{"compound": "amorphous InGaZnO4 (cooled at 270 K/ps)", "system": "H atom (neighbours Ga at 1.56 Å (which has 3 O); nearest O at 2.76 and 2.79 Å) at an O vacancy holding one H (charge 0; as H on metal; the missing O was bonded to 1 In, 1 Ga and 2 Zn; nearest metals Ga at 1.9 Å, Zn at 2.4 Å, Zn at 2.5 Å, In at 2.9 Å and Ga at 3.4 Å)", "method": "r²SCAN", "remark": "not checked against measurements; a learned potential made the glass; this form is never the stable one in HSE06", "isotropic hyperfine coupling a_iso(¹H) [MHz]": 5.4, "principal hyperfine parameter Aii of ¹H (smallest in magnitude) [MHz]": 3.9, "¹H hyperfine interaction along the principal axis of second-strongest coupling [MHz]": 4.0, "strongest principal hyperfine coupling to the hydrogen-1 nucleus [MHz]": 8.1}
{"compound": "amorphous oxide of Ga and Zn in the atomic ratio 1:1", "system": "H that isn't a hydroxyl's at an O vacancy holding one H (charge 0; with one electron trapped on metals)", "method": "HSE06 on r2SCAN geometries", "remark": "not checked against measurements; a learned potential made the glass; such forms are almost never the stable ones; some sites may ionize in a larger cell", "isotropic ¹H hyperfine coupling (mean over the 5 sites where it's bonded to 2 Zn) [MHz]": 26}
{"compound": "amorphous In-Ga-Zn-O (In:Ga:Zn = 2:1:1)", "system": "H atom (neighbours Ga at 1.90 Å (which has 5 O); nearest O at 2.36 and 2.55 Å) with the most spin in its sphere at interstitial H (charge 0; as H on metal; nearest metals Ga at 1.9 Å, Zn at 2.6 Å, Ga at 2.7 Å, Ga at 2.8 Å and In at 2.9 Å)", "method": "LAK on r2SCAN geometries", "remark": "a learned potential made the glass; this form is never the stable one in HSE06", "isotropic hyperfine coupling a_iso(¹H) [MHz]": 1115, "principal hyperfine parameter Aii of ¹H (smallest in magnitude) [MHz]": 1110, "¹H hyperfine interaction along the principal axis of second-strongest coupling [MHz]": 1114, "strongest principal hyperfine coupling to the hydrogen-1 nucleus [MHz]": 1121}
{"compound": "amorphous oxide of In and Ga in the atomic ratio 1:2", "system": "H atom (neighbours In at 1.93 Å (which has 4 O), In at 2.03 Å (4 O); nearest O at 2.77 and 2.79 Å) at an O vacancy holding one H (charge 0; as H on metal; the missing O was bonded to 2 In and 1 Ga; nearest metals In at 1.8 Å, Ga at 1.9 Å, In at 2.4 Å, Ga at 3.2 Å and Ga at 3.3 Å)", "method": "HSE06 on r2SCAN geometries", "remark": "not checked against measurements; a learned potential made the glass; it may ionize in a larger cell; this form is never the stable one in HSE06", "isotropic hyperfine coupling a_iso(¹H) [MHz]": 162, "principal hyperfine parameter Aii of ¹H (smallest in magnitude) [MHz]": 152, "¹H hyperfine interaction along the principal axis of second-strongest coupling [MHz]": 155, "strongest principal hyperfine coupling to the hydrogen-1 nucleus [MHz]": 179}
{"compound": "amorphous Ga-Zn oxide (Ga:Zn = 2:1)", "system": "H atom (neighbours Ga at 1.62 Å (which has 3 O), Ga at 1.75 Å (4 O); nearest O at 2.53 and 2.58 Å) at an O vacancy holding one H (charge 0; as H on metal; the missing O was bonded to 2 Ga and 1 Zn; nearest metals Ga at 1.6 Å, Ga at 1.8 Å, Zn at 2.1 Å, Ga at 3.2 Å and Ga at 3.3 Å)", "method": "r²SCAN", "remark": "not checked against measurements; a learned potential made the glass; this form is never the stable one in HSE06", "isotropic hyperfine coupling a_iso(¹H) [MHz]": 1.3, "principal hyperfine parameter Aii of ¹H (smallest in magnitude) [MHz]": 0.4, "¹H hyperfine interaction along the principal axis of second-strongest coupling [MHz]": 0.8, "strongest principal hyperfine coupling to the hydrogen-1 nucleus [MHz]": 2.8}
{"compound": "amorphous oxide of In and Ga in the atomic ratio 1:5", "system": "H atom (neighbours Ga at 2.18 Å (which has 4 O); nearest O at 2.31 and 2.44 Å) with the most spin in its sphere at interstitial H (charge 0; as H on metal; nearest metals Ga at 2.2 Å, In at 2.8 Å, Ga at 2.8 Å, Ga at 3.0 Å and Ga at 3.1 Å)", "method": "LAK on r2SCAN geometries", "remark": "a learned potential made the glass; the structure isn't a minimum in HSE06; this form is never the stable one in HSE06", "isotropic hyperfine coupling a_iso(¹H) [MHz]": 1292, "principal hyperfine parameter Aii of ¹H (smallest in magnitude) [MHz]": 1288, "¹H hyperfine interaction along the principal axis of second-strongest coupling [MHz]": 1289, "strongest principal hyperfine coupling to the hydrogen-1 nucleus [MHz]": 1299}
{"compound": "amorphous In-Ga-Zn-O (In:Ga:Zn = 3:2:1)", "system": "H atom (neighbours Ga at 1.66 Å (which has 3 O), In at 2.40 Å (4 O); nearest O at 2.79 and 2.80 Å) at an O vacancy holding one H (charge 0; as H on metal; the missing O was bonded to 2 In, 1 Ga and 1 Zn; nearest metals Ga at 1.9 Å, In at 2.4 Å, Zn at 2.5 Å, In at 2.6 Å and In at 3.6 Å)", "method": "r²SCAN", "remark": "not checked against measurements; a learned potential made the glass; it may ionize in a larger cell; this form is never the stable one in HSE06", "isotropic hyperfine coupling a_iso(¹H) [MHz]": 131, "principal hyperfine parameter Aii of ¹H (smallest in magnitude) [MHz]": 127, "¹H hyperfine interaction along the principal axis of second-strongest coupling [MHz]": 128, "strongest principal hyperfine coupling to the hydrogen-1 nucleus [MHz]": 136}
{"compound": "amorphous In-Ga oxide (In:Ga = 2:1)", "system": "H atom (neighbours In at 1.88 Å (which has 5 O), In at 1.93 Å (5 O); nearest O at 2.80 and 2.83 Å) at an O vacancy holding one H (charge 0; as H on metal; the missing O was bonded to 2 In and 1 Ga; nearest metals In at 1.9 Å, In at 2.0 Å, Ga at 2.7 Å, In at 3.4 Å and In at 3.6 Å)", "method": "LAK on r2SCAN geometries", "remark": "not checked against measurements; a learned potential made the glass; it may ionize in a larger cell; this form is never the stable one in HSE06", "isotropic hyperfine coupling a_iso(¹H) [MHz]": 23.8, "principal hyperfine parameter Aii of ¹H (smallest in magnitude) [MHz]": 21.3, "¹H hyperfine interaction along the principal axis of second-strongest coupling [MHz]": 21.7, "strongest principal hyperfine coupling to the hydrogen-1 nucleus [MHz]": 28.3}
{"compound": "amorphous In-Ga-Zn oxide (In:Ga:Zn = 2:1:3)", "system": "H atom (neighbours Zn at 1.75 Å (which has 3 O), In at 2.11 Å (5 O), Zn at 2.20 Å (4 O); nearest O at 2.74 and 2.93 Å) at an O vacancy holding one H (charge 0; as H on metal; the missing O was bonded to 1 In and 3 Zn; nearest metals Zn at 1.9 Å, Zn at 2.2 Å, In at 2.2 Å, Zn at 2.4 Å and Zn at 3.2 Å)", "method": "HSE06 on r2SCAN geometries", "remark": "not checked against measurements; a learned potential made the glass; it may ionize in a larger cell; this form is never the stable one in HSE06", "isotropic hyperfine coupling a_iso(¹H) [MHz]": 11.9, "principal hyperfine parameter Aii of ¹H (smallest in magnitude) [MHz]": 10.6, "¹H hyperfine interaction along the principal axis of second-strongest coupling [MHz]": 10.7, "strongest principal hyperfine coupling to the hydrogen-1 nucleus [MHz]": 14.5}
{"compound": "amorphous oxide of Ga and Zn in the atomic ratio 5:1", "system": "H atom (neighbours Zn at 1.86 Å (which has 4 O), Ga at 1.94 Å (4 O), Ga at 2.19 Å (4 O); nearest O at 2.13 and 2.16 Å) with the most spin in its sphere at interstitial H (charge 0; as H on metal; nearest metals Zn at 1.9 Å, Ga at 1.9 Å, Ga at 2.2 Å, Ga at 2.9 Å and Zn at 2.9 Å)", "method": "LAK on r2SCAN geometries", "remark": "a learned potential made the glass; this form is never the stable one in HSE06", "isotropic hyperfine coupling a_iso(¹H) [MHz]": 1071, "principal hyperfine parameter Aii of ¹H (smallest in magnitude) [MHz]": 1065, "¹H hyperfine interaction along the principal axis of second-strongest coupling [MHz]": 1069, "strongest principal hyperfine coupling to the hydrogen-1 nucleus [MHz]": 1078}
{"compound": "amorphous oxide of In and Zn in the atomic ratio 1:2", "system": "H atom (neighbours Zn at 2.16 Å (which has 5 O); nearest O at 2.24 and 2.46 Å) with the most spin in its sphere at interstitial H (charge 0; as H on metal; nearest metals Zn at 2.2 Å, In at 2.5 Å, In at 2.6 Å, In at 2.9 Å and Zn at 3.0 Å)", "method": "LAK on r2SCAN geometries", "remark": "a learned potential made the glass; the structure isn't a minimum in HSE06; this form is never the stable one in HSE06", "isotropic hyperfine coupling a_iso(¹H) [MHz]": 1186, "principal hyperfine parameter Aii of ¹H (smallest in magnitude) [MHz]": 1180, "¹H hyperfine interaction along the principal axis of second-strongest coupling [MHz]": 1187, "strongest principal hyperfine coupling to the hydrogen-1 nucleus [MHz]": 1189}
{"compound": "amorphous In-Ga-Zn-O (In:Ga:Zn = 1:3:2)", "system": "H atom (neighbours Zn at 1.62 Å (which has 3 O), In at 2.17 Å (4 O); nearest O at 2.25 and 2.39 Å) at interstitial H (charge 0; as H on metal; nearest metals Zn at 1.6 Å, In at 2.2 Å, Ga at 2.5 Å, Ga at 3.1 Å and Ga at 3.2 Å)", "method": "HSE06 on r2SCAN geometries", "remark": "a learned potential made the glass; the structure isn't a minimum in HSE06; this form is never the stable one in HSE06", "isotropic hyperfine coupling a_iso(¹H) [MHz]": 367, "principal hyperfine parameter Aii of ¹H (smallest in magnitude) [MHz]": 366, "¹H hyperfine interaction along the principal axis of second-strongest coupling [MHz]": 367, "strongest principal hyperfine coupling to the hydrogen-1 nucleus [MHz]": 368}
{"compound": "amorphous In-Ga-Zn-O (In:Ga:Zn = 2:2:1)", "system": "H atom (neighbours Zn at 1.66 Å (which has 4 O), Ga at 1.92 Å (4 O); nearest O at 2.10 and 2.51 Å) with the most spin in its sphere at interstitial H (charge 0; as H on metal; nearest metals Zn at 1.7 Å, Ga at 1.9 Å, In at 2.9 Å, Ga at 3.1 Å and In at 3.1 Å)", "method": "LAK on r2SCAN geometries", "remark": "a learned potential made the glass; the structure isn't a minimum in HSE06; this form is never the stable one in HSE06", "isotropic hyperfine coupling a_iso(¹H) [MHz]": 630, "principal hyperfine parameter Aii of ¹H (smallest in magnitude) [MHz]": 626, "¹H hyperfine interaction along the principal axis of second-strongest coupling [MHz]": 629, "strongest principal hyperfine coupling to the hydrogen-1 nucleus [MHz]": 634}
{"compound": "amorphous Ga2O3", "system": "H atom (neighbours Ga at 1.75 Å (which has 4 O); nearest O at 2.03 and 2.21 Å) at interstitial H (charge 0; as H on metal; nearest metals Ga at 1.8 Å, Ga at 2.2 Å, Ga at 2.6 Å, Ga at 2.8 Å and Ga at 3.4 Å)", "method": "r²SCAN", "remark": "a learned potential made the glass; this form is never the stable one in HSE06", "isotropic hyperfine coupling a_iso(¹H) [MHz]": 943, "principal hyperfine parameter Aii of ¹H (smallest in magnitude) [MHz]": 935, "¹H hyperfine interaction along the principal axis of second-strongest coupling [MHz]": 943, "strongest principal hyperfine coupling to the hydrogen-1 nucleus [MHz]": 951}
{"compound": "amorphous oxide of Ga and Zn in the atomic ratio 1:2", "system": "H atom (neighbours Zn at 1.78 Å (which has 4 O), Zn at 1.81 Å (3 O), Zn at 1.98 Å (4 O); nearest O at 2.46 and 2.54 Å) at interstitial H (charge 0; as H on metal; nearest metals Zn at 1.8 Å, Zn at 1.8 Å, Zn at 2.0 Å, Zn at 2.6 Å and Ga at 2.8 Å)", "method": "LAK on r2SCAN geometries", "remark": "a learned potential made the glass; the structure isn't a minimum in HSE06; this form is never the stable one in HSE06", "isotropic hyperfine coupling a_iso(¹H) [MHz]": 553, "principal hyperfine parameter Aii of ¹H (smallest in magnitude) [MHz]": 552, "¹H hyperfine interaction along the principal axis of second-strongest coupling [MHz]": 553, "strongest principal hyperfine coupling to the hydrogen-1 nucleus [MHz]": 555}
{"compound": "amorphous oxide of In and Zn in the atomic ratio 1:3", "system": "H atom (neighbours Zn at 1.71 Å (which has 4 O), Zn at 2.13 Å (4 O); nearest O at 2.48 and 2.51 Å) with the most spin in its sphere at interstitial H (charge 0; as H on metal; nearest metals Zn at 1.7 Å, Zn at 2.1 Å, Zn at 2.5 Å, Zn at 2.8 Å and Zn at 3.1 Å)", "method": "LAK on r2SCAN geometries", "remark": "a learned potential made the glass; the structure isn't a minimum in HSE06; this form is never the stable one in HSE06", "isotropic hyperfine coupling a_iso(¹H) [MHz]": 763, "principal hyperfine parameter Aii of ¹H (smallest in magnitude) [MHz]": 762, "¹H hyperfine interaction along the principal axis of second-strongest coupling [MHz]": 764, "strongest principal hyperfine coupling to the hydrogen-1 nucleus [MHz]": 764}
{"compound": "amorphous In-Ga-Zn-O (In:Ga:Zn = 1:3:6)", "system": "H atom (neighbours In at 1.78 Å (which has 4 O), Zn at 1.89 Å (3 O); nearest O at 2.44 and 2.50 Å) at an O vacancy holding one H (charge 0; as H on metal; the missing O was bonded to 2 In, 1 Ga and 1 Zn; nearest metals In at 1.9 Å, Zn at 2.0 Å, Ga at 2.6 Å, In at 2.6 Å and Zn at 3.0 Å)", "method": "HSE06 on r2SCAN geometries", "remark": "not checked against measurements; a learned potential made the glass; this form is never the stable one in HSE06", "isotropic hyperfine coupling a_iso(¹H) [MHz]": 12.9, "principal hyperfine parameter Aii of ¹H (smallest in magnitude) [MHz]": 11.8, "¹H hyperfine interaction along the principal axis of second-strongest coupling [MHz]": 12.2, "strongest principal hyperfine coupling to the hydrogen-1 nucleus [MHz]": 14.7}
{"compound": "amorphous In-Ga-Zn-O (In:Ga:Zn = 5:1:6)", "system": "H atom (neighbours Zn at 1.59 Å (which has 3 O), Zn at 1.70 Å (3 O); nearest O at 2.48 and 2.75 Å) at an O vacancy holding one H (charge 0; as H on metal; the missing O was bonded to 3 In and 1 Zn; nearest metals Zn at 1.9 Å, In at 2.5 Å, Zn at 2.6 Å, In at 2.6 Å and In at 2.8 Å)", "method": "r²SCAN", "remark": "not checked against measurements; a learned potential made the glass; the structure isn't a minimum in HSE06; it may ionize in a larger cell; this form is never the stable one in HSE06", "isotropic hyperfine coupling a_iso(¹H) [MHz]": 12.5, "principal hyperfine parameter Aii of ¹H (smallest in magnitude) [MHz]": 11.7, "¹H hyperfine interaction along the principal axis of second-strongest coupling [MHz]": 12.0, "strongest principal hyperfine coupling to the hydrogen-1 nucleus [MHz]": 13.7}
{"compound": "amorphous In-Ga-Zn-O (In:Ga:Zn = 2:1:2)", "system": "H atom (neighbours Zn at 1.69 Å (which has 4 O), In at 2.04 Å (4 O); nearest O at 2.35 and 2.56 Å) at interstitial H (charge 0; as H on metal; nearest metals Zn at 1.7 Å, In at 2.0 Å, Zn at 3.1 Å, In at 3.2 Å and Ga at 3.3 Å)", "method": "r²SCAN", "remark": "a learned potential made the glass; the structure isn't a minimum in HSE06; this form is never the stable one in HSE06", "isotropic hyperfine coupling a_iso(¹H) [MHz]": 534, "principal hyperfine parameter Aii of ¹H (smallest in magnitude) [MHz]": 531, "¹H hyperfine interaction along the principal axis of second-strongest coupling [MHz]": 533, "strongest principal hyperfine coupling to the hydrogen-1 nucleus [MHz]": 539}
{"compound": "amorphous In-Ga-Zn-O (In:Ga:Zn = 2:3:1)", "system": "H atom (neighbours Ga at 1.54 Å (which has 3 O); nearest O at 2.24 and 2.62 Å) at an O vacancy holding one H (charge 0; as H on metal; the missing O was bonded to 2 Ga and 1 Zn; nearest metals Zn at 2.1 Å, In at 2.1 Å, In at 2.5 Å, Ga at 3.2 Å and Ga at 3.6 Å)", "method": "HSE06 on r2SCAN geometries", "remark": "not checked against measurements; a learned potential made the glass; this form is never the stable one in HSE06", "isotropic hyperfine coupling a_iso(¹H) [MHz]": 5.1, "principal hyperfine parameter Aii of ¹H (smallest in magnitude) [MHz]": 3.6, "¹H hyperfine interaction along the principal axis of second-strongest coupling [MHz]": 3.9, "strongest principal hyperfine coupling to the hydrogen-1 nucleus [MHz]": 7.9}
{"compound": "amorphous In-Ga-Zn-O (In:Ga:Zn = 1:1:2)", "system": "H atom (neighbours Zn at 1.64 Å (which has 3 O), Zn at 1.84 Å (4 O); nearest O at 2.31 and 2.56 Å) at an O vacancy holding one H (charge 0; as H on metal; the missing O was bonded to 1 In, 1 Ga and 2 Zn; nearest metals In at 2.0 Å, In at 2.0 Å, Zn at 2.1 Å, Ga at 2.6 Å and Zn at 3.3 Å)", "method": "LAK on r2SCAN geometries", "remark": "not checked against measurements; a learned potential made the glass; it may ionize in a larger cell; this form is never the stable one in HSE06", "isotropic hyperfine coupling a_iso(¹H) [MHz]": 11.3, "principal hyperfine parameter Aii of ¹H (smallest in magnitude) [MHz]": 10.4, "¹H hyperfine interaction along the principal axis of second-strongest coupling [MHz]": 10.9, "strongest principal hyperfine coupling to the hydrogen-1 nucleus [MHz]": 12.6}
{"compound": "amorphous oxide of In and Zn in the atomic ratio 1:1", "system": "H atom (neighbours Zn at 1.82 Å (which has 4 O), Zn at 1.82 Å (4 O); nearest O at 2.35 and 2.65 Å) at interstitial H (charge 0; as H on metal; nearest metals Zn at 1.8 Å, Zn at 1.8 Å, Zn at 2.9 Å, Zn at 3.1 Å and In at 3.6 Å)", "method": "r²SCAN", "remark": "a learned potential made the glass; this form is never the stable one in HSE06", "isotropic hyperfine coupling a_iso(¹H) [MHz]": 723, "principal hyperfine parameter Aii of ¹H (smallest in magnitude) [MHz]": 722, "¹H hyperfine interaction along the principal axis of second-strongest coupling [MHz]": 723, "strongest principal hyperfine coupling to the hydrogen-1 nucleus [MHz]": 725}
{"compound": "amorphous In-Ga-Zn-O (In:Ga:Zn = 1:2:1)", "system": "H that isn't a hydroxyl's at an O vacancy holding one H (charge 0; with one electron trapped on metals)", "method": "HSE06 on r2SCAN geometries", "remark": "not checked against measurements; a learned potential made the glass; such forms are almost never the stable ones; some sites may ionize in a larger cell", "isotropic part of the hydrogen-1 hyperfine tensor averaged over 13 sites [MHz]": 37, "lowest ¹H A_iso among 13 sites [MHz]": 6, "A_iso(¹H) (maximum of 13 sites) [MHz]": 134, "standard deviation (1σ) of the ¹H isotropic hyperfine coupling constant over 13 sites [MHz]": 41, "isotropic ¹H hyperfine coupling (mean over the 4 sites where it's bonded to 1 Ga) [MHz]": 21, "isotropic ¹H hyperfine coupling (mean over the 3 sites where it's bonded to 1 In and 1 Ga) [MHz]": 62}